Simulation summary

## K2HgSeTe (P21/m)
HSE06 results
lattice constant a: 8.516 Å
lattice constant b: 4.566 Å
lattice constant c: 10.42 Å